Calculations on a neutral Pt vacancy (next to 12 Pt) in OsPt4 [R-3m] (35-atom cell) with rev-vdW-DF2 yield a density of states within about 0.4 eV of the Fermi level of 1.139 states/eV per atom.

Calculations on the Au$_\text{Ni}$ defect in B31 NiSi (doped with 6.25% gold) with rev-vdW-DF2 yield a density of states within about 0.4 eV of the Fermi level of 0.305 states/eV per atom.

Calculations on Pd1 Pt2 Si4 Ti1 [Pm] with revPBE yield a density of states within about 0.4 eV of the Fermi level of 0.493 states/eV per atom.

Calculations on the Bi$_\text{Nb}$ defect in WC-type NbN (doped with 5.56% bismuth) with PBEsol yield a density of states within about 0.4 eV of the Fermi level of 0.130 states/eV per atom.

With vdW-DF-cx, we obtain for the neutral V$_\text{Al}$ defect (8-fold site) in Al5 Cu4 Ir1 [P4/m] (30 atoms per supercell) a density of states within about 0.4 eV of the Fermi level of 0.271 states/eV per atom.

With r2SCAN+D4, we obtain for Ag1 Te3 [Im-3m] (remark: doubtful) a density of states within about 0.4 eV of the Fermi level of 0.478 states/eV per atom.

Calculations on Si2 Sn1 [I4/mmm] with LDA yield a density of states within about 0.4 eV of the Fermi level of 0.431 states/eV per atom.

Calculations on Al1 Cu1 Pt2 [P4/mmm] with r²SCAN yield a density of states within about 0.4 eV of the Fermi level of 0.210 states/eV per atom.

With rev-vdW-DF2, we obtain for ordered Ta$_{0.5}$Nb$_{0.5}$N [P-6m2] a density of states within about 0.4 eV of the Fermi level of 0.088 states/eV per atom.

With r²SCAN, we obtain for the Ag$_\text{Ir}$ defect (site 2 of 2) in Ir3 Pa1 [P4/mmm] (1-in-24 doping, with +2.4% equibiaxial strain parallel to (001)) a density of states within about 0.4 eV of the Fermi level of 0.518 states/eV per atom.

Calculations on the neutral V$_\text{Hf}$ defect in Ge1 Hf2 [I4/mcm] (24-atom supercell at -2% (001) epitaxial strain) with PBE yield a density of states within about 0.4 eV of the Fermi level of 0.678 states/eV per atom.

Calculations on C1 Hf3 N4 Zr2 [Cm] with PBEsol yield a density of states within about 0.4 eV of the Fermi level of 0.279 states/eV per atom.

Calculations on ordered Nb$_{3}$Al$_{0.5}$Ga$_{0.5}$ [Pm-3] with PW91 yield a density of states within about 0.4 eV of the Fermi level of 1.262 states/eV per atom.

With PBEsol, we obtain for the In$_\text{Al}$ defect in Al1 Ru1 [P4/mmm] (1-in-16 doping, with -2.4% equibiaxial strain parallel to (001)) a density of states within about 0.4 eV of the Fermi level of 0.713 states/eV per atom.

With r²SCAN, we obtain for the neutral V$_\text{Ba}$ defect (site 2 of 2) in Ba3 Ca1 O9 Ru2 [P-3m1] (30 atoms per supercell) (remark: doubtful) a density of states within about 0.4 eV of the Fermi level of 0.520 states/eV per atom.

With PBE, we obtain for Ti3HfCN3 [R3m] a density of states within about 0.4 eV of the Fermi level of 0.359 states/eV per atom.